Computed values

Calculations on methoxo(methyl)bis(methylcyclopentadienyl)hafnium adsorbed on a full inhibitor layer of butylphosphonic acid (bound by BuPO3H2 → PC4H10O3* + ½ H2; 5.7 per nm²), less one molecule per cell, on clean ruthenium (0001) surface (cell footprint 1.57 nm², gas pressure set to 10 Pa) with transition-state theory on optB88-vdW//r2SCAN+rVV10 (remark: not checked against measurements; the reference layer relaxed to a lower form; with estimated vibrations) yield a log10(θ) at adsorption-desorption equilibrium for the intact molecule, 250 °C, reactions ignored of -5.3.

With transition-state theory on ωB97M-V//r2SCAN+rVV10, we obtain for H2 adsorbed on amorphous SiO2 with 4.1 OH per nm², carrying the product of O-H* + Mo(cht)(CO)3 → O-Mo(CO)3(cht·H)* (cell footprint 1.45 nm², gas pressure set to 10 Pa) (remark: not checked against measurements; one patch of a glass that a learned potential made; the slab has a lower form) a log10(θ) at adsorption-desorption equilibrium for the intact molecule, 250 °C, reactions ignored of -7.3.

With transition-state theory on r2SCAN+rVV10, we obtain for HfCl4 adsorbed on W(110), with half a layer of O in threefold hollows (2×1) (1.13 nm² cell, gas at 10 Pa) (remark: not checked against measurements) a log10(θ) at adsorption-desorption equilibrium for the intact molecule, 250 °C, reactions ignored of 0.0.

With transition-state theory on ωB97M-V//r2SCAN+rVV10, we obtain for methoxo(methyl)bis(methylcyclopentadienyl)hafnium adsorbed on amorphous Si3N4 with surface densities of 4.3 NH2 and 4.3 NH per nm² (cell footprint 1.16 nm², gas pressure set to 10 Pa) (remark: not checked against measurements; one patch of a glass that a learned potential made; the slab has a lower form) a log10(θ) at adsorption-desorption equilibrium for the intact molecule, 250 °C, reactions ignored of -5.4.

Calculations on bis(tert-butylimido)bis(dimethylamido)molybdenum adsorbed on a full inhibitor layer of pyridine (bound by pyridine → C5H4N* + ½ H2; 4.5 per nm²) on clean TiN(100) (cell footprint 1.78 nm², gas pressure set to 10 Pa) with transition-state theory on rev-vdW-DF2//r2SCAN+rVV10 (remark: not checked against measurements; with estimated vibrations) yield a log10(θ) at adsorption-desorption equilibrium for the intact molecule, 250 °C, reactions ignored of -10.9.